Compound, Space group, Case, Theory, Remark, Result
Ti2InAl, P4/mmm, "Nb substituting for Ti, 1 in 16", PBEsol, -, substitutional energy 0.24 eV
PdRuAs, F-43m, -, LDA, doubtful: it includes the strain energy of another functional's geometry, formation enthalpy -0.18 eV/atom
Pd6Y2Sb3, P-62m, -, PBEsol, -, bulk modulus B0 111 GPa
calcium hexafluorotitanate, Fm-3m, "(001) facet, 12.3 Å slab", BEEF-vdW, -, conduction band minimum below the vacuum level 5.04 eV
Sc2YN3, Cmcm, "As_N (next to 2 Sc and 3 Y), 1 out of 18", HSE06, -, substitutional energy 3.32 eV
LuFr3F6, I4/m, "Lu_i^×, 30-atom supercell", PBEsol, doubtful, total spin moment per cell 0.336 μB; maximum local spin moment 0.012 μB
HgCdS2, Pna21, "(100) facet, 3.6 Å slab", sX-LDA, -, calculated lowest direct band-gap energy E_dir 2.093 eV
Sn5V3Ge, C2, -, r2SCAN, -, Poisson's ratio (Hill) 0.251; aggregate compressional wave velocity VP 4.829 km s⁻¹; shear sound speed (polycrystalline) 2.784 km s⁻¹; θD from the mean sound velocity 345.5 K